First-principles data

Crystal, Case, Method, Shortest bond length Si-Co [Å], Longest bond length Si-Co [Å], Shortest bond length Si-Si [Å], Longest bond length Si-Si [Å], Bond length Si-N (to the adsorbate) [Å]
adsorbate-free CoSi₂(111) cut to expose an intact Si-Co-Si sandwich layer, "surface Si atom (bonded to 3 Co and 3 Si, and to N of the adsorbate; level with the adsorbate-free surface's top heavy atom) beside intact adsorbed HNEt2, coverage 0.91 per nm²", r²SCAN+rVV10, 2.27, 2.30, 2.59, 2.60, 1.97